Calculated properties

In4AlAs5 in I-4
functional: DFT (r2SCAN)
directional harmonic mean hole mass ⟨1/mh*⟩⁻¹: 0.097 m₀

LaRuP in P6_3/mmc, No. 194
functional: DFT (r2SCAN)
intraband plasma frequency ωp (isotropic average): 4.339 eV
bare in-plane plasma frequency ωp,ab: 4.827 eV
Drude plasma energy ħω_p along the c axis: 3.141 eV
directionally averaged resistivity–mean free path product: 12.89 10⁻¹⁶ Ω m²
ρ0λ within the basal plane: 11.48 10⁻¹⁶ Ω m²
ρ × λ parallel to the c axis: 17.11 10⁻¹⁶ Ω m²

SrMg3O4 in Cmmm
functional: DFT (r2SCAN)
remark: without LO-TO splitting
highest optical phonon frequency at Γ: 597 1/cm

Ga3BP3Sb in Amm2, No. 38
functional: hybrid DFT (HSE06)
computed band-gap energy: 1.5 eV

LiLuC in F-43m, on the lattice of LiScC
functional: DFT-LDA
computed min. direct gap: 0.655 eV

Cd2Zn2SeTe3 in P3m1, No. 156
functional: DFT (r2SCAN)
minimum optical phonon frequency ω_min at the Γ point (imaginary modes negative): 26.64 1/cm

Cs2SnCl5I in I4mm
functional: DFT (PBEsol)
remark: without LO-TO splitting
highest optical phonon frequency at Γ: 290 1/cm

hcp ruthenium
functional: vdW-DF3-opt1
near-Fermi-level density of states (DOS, window half-width ≈ 0.2 eV): 0.813 states/eV per atom
mean magnitude of the group velocity on the Fermi surface: 6.484 10⁵ m/s

wurtzite zinc sulfide in P6_3mc, No. 186, +1.2% strain applied along the [11-20] axis
functional: Stillinger-Weber (force field)
E_strained − E_unstrained: 0.513 meV/atom
σ (uniaxial, tension positive): 0.663 GPa

InGaSeS in Pm
functional: DFT (PBEsol)
directional harmonic mean hole mass ⟨1/mh*⟩⁻¹: 0.506 m₀
highest Γ-point phonon frequency of the simulation cell: 386.8 1/cm
InGaS2–InGaSe2 mixing energy (P21/m endmembers as reference): 6.277 meV/atom

Ga4N3P in Pm, No. 6
functional: LAK
remark: doubtful: it includes the strain energy of another functional's geometry
ΔEf: -0.4 eV atom⁻¹

InGaAl2Sb4 in P-42m
functional: DFT-LDA
remark: doubtful: the gap is so narrow that the bands may be inverted
CBM effective mass: 0.11 m₀

Rb2Mg2PSb in P4mm, No. 99
functional: MGGAC
CBM effective mass: 0.36 m₀

Ca4Al3GaAs4O4 in P1, No. 1
functional: hybrid DFT (HSE06)
CBM effective mass: 0.24 m₀

SrNbNiAs2 in I-4m2, No. 119
functional: DFT (PBEsol)
ΔEf: -0.7 eV atom⁻¹

InAl3Sb2P2 in P3m1, No. 156, +1% strain applied along the [1-100] axis
functional: DFT (r2SCAN)
remark: without LO-TO splitting
highest optical phonon frequency at Γ: 435 1/cm

TiCuAl2 in P4/mmm, No. 123
functional: DFT-LDA
near-Fermi-level density of states (DOS, window half-width ≈ 0.2 eV): 0.438 states/eV per atom
mean magnitude of the group velocity on the Fermi surface: 4.723 10⁵ m/s

rhodium diphosphide in P2_1/c, No. 14, in the AgP2 lattice
functional: DFT (r2SCAN)
mean distance to the closest neighbouring atom: 2.263 Å
average of the 5 shortest interatomic distances from the Rh site: 2.542 Å

V2NiSi2 in P4/mbm, No. 127
functional: DFT (PBEsol)
ΔEf: -0.5 eV atom⁻¹

CaHfPt2Al in I-4m2, No. 119
functional: mBEEF
ΔEf: -1.1 eV atom⁻¹

ordered Ga0.5Al0.5As in Pmm2, No. 25
functional: DFT (r2SCAN)
Hill shear modulus: 46.12 GPa
VRH-averaged elastic modulus E: 114.7 GPa
Hill-averaged Poisson ratio: 0.244
Vickers hardness HV from an empirical formula: 6.964 GPa
vL (polycrystal): 5.506 km s⁻¹

CsRbLiInH6 in P3m1, No. 156, -0.8% (0001) biaxial strain
functional: TASK
computed band-gap energy: 3.5 eV

TaMo4 in I4/m, No. 87, (001) plane strained biaxially by +3.6%, remaining dimensions unchanged
functional: EAM (force field)
minimum optical phonon frequency ω_min at the Γ point (imaginary modes negative): 124.8 1/cm

V2S3Se in Pm
functional: r2SCAN+rVV10
near-Fermi-level density of states (DOS, window half-width ≈ 0.2 eV): 0.178 states/eV per atom
near-EF spin polarization: -68.16 %
largest on-site spin moment: 1.006 μ_B